Calculated properties

Within B2GP-PLYP-D3(BJ)//ωB97X-D3(BJ), the gas-phase dissociation Ti(CH2Ph)Cl3 → Ti(CH2Ph)Cl2 + Cl (remark: not checked against measurements) is found to have a bond dissociation energy at 0 K of 4.01 eV.